DFT results

| Crystal | Space group | Theory | Result |
|---|---|---|---|
| Cs3K3TeS2Se3 | R3 | GGA-PBEsol | polycrystalline shear modulus in the Voigt-Reuss-Hill approximation 7.21 GPa; VRH Young's modulus 18.73 GPa; highest Γ-point phonon frequency of the simulation cell 371.3 cm⁻¹; CsKTeSe–CsKSSe mixing energy (P3m1 endmembers as reference) 4.960 meV atom⁻¹; Poisson's ratio νH in the Hill approximation 0.298; longitudinal sound velocity vl (polycrystalline) 2.714 km s⁻¹ |
| V3Cr | P4/mmm | MACE-MPA-0 (machine-learned potential) | polycrystalline shear modulus in the Voigt-Reuss-Hill approximation 60.72 GPa; VRH Young's modulus 167.3 GPa; elastic tensor component C11 373.0 GPa; elastic tensor component C12 155.5 GPa; elastic tensor component C13 158.5 GPa; elastic tensor component C33 368.0 GPa |
| MgGa2Se2Te2 | P1 | MACE-MPA-0 (machine-learned potential) | polycrystalline shear modulus in the Voigt-Reuss-Hill approximation 16.86 GPa; VRH Young's modulus 42.87 GPa; Poisson's ratio νH in the Hill approximation 0.272; longitudinal sound velocity vl (polycrystalline) 3.421 km s⁻¹; transverse elastic wave velocity in the polycrystal 1.916 km s⁻¹; Debye temperature (elastic) 204.8 K |
| BaPdO3 | P63mc | GGA-PBEsol | polycrystalline shear modulus in the Voigt-Reuss-Hill approximation 28.11 GPa; VRH Young's modulus 74.30 GPa; elastic tensor component C11 118.9 GPa; elastic tensor component C12 42.67 GPa; elastic tensor component C13 27.72 GPa |
| Tl2LiMnH6 | P-3m1 | MACE-MPA-0 (machine-learned potential) | polycrystalline shear modulus in the Voigt-Reuss-Hill approximation 6.05 GPa; VRH Young's modulus 16.05 GPa; elastic tensor component C11 24.56 GPa; elastic tensor component C12 14.55 GPa; elastic tensor component C13 -0.37 GPa; elastic tensor component C33 65.98 GPa |
| Pd6AuIn5 | Immm | PET-MAD-S 1.6 (machine-learned potential) | polycrystalline shear modulus in the Voigt-Reuss-Hill approximation 24.94 GPa; VRH Young's modulus 69.99 GPa; Poisson's ratio νH in the Hill approximation 0.403; longitudinal sound velocity vl (polycrystalline) 3.689 km s⁻¹; transverse elastic wave velocity in the polycrystal 1.484 km s⁻¹; Debye temperature (elastic) 193.8 K |
| Ni3PtAg2Cu2Al8 | Fmm2 | EAM (force field) | polycrystalline shear modulus in the Voigt-Reuss-Hill approximation 35.10 GPa; VRH Young's modulus 93.44 GPa; highest Γ-point phonon frequency of the simulation cell 305.8 cm⁻¹; Pt2AgCuAl4–Ni2AgCuAl4 mixing energy (Pmm2 endmembers as reference) 8.255 meV atom⁻¹; Poisson's ratio νH in the Hill approximation 0.331; longitudinal sound velocity vl (polycrystalline) 4.636 km s⁻¹ |
| In2Ga2S5Se | C2 | PET-OMat-S (machine-learned potential) | polycrystalline shear modulus in the Voigt-Reuss-Hill approximation 19.28 GPa; VRH Young's modulus 53.04 GPa; Poisson's ratio νH in the Hill approximation 0.375; longitudinal sound velocity vl (polycrystalline) 4.529 km s⁻¹; transverse elastic wave velocity in the polycrystal 2.024 km s⁻¹; Debye temperature (elastic) 244.6 K |